HSE06+D3 predicts that α-ZrPt has a lattice parameter along the a axis of 3.315 Å, a b-axis length of 10.273 Å and a unit cell dimension c of 4.260 Å.